Compound, Case, Functional, Average DOS within approximately ±0.2 eV of the Fermi level [states/eV per atom]
Nb2InScS4Se4, sheet, GGA-PBEsol, 0.185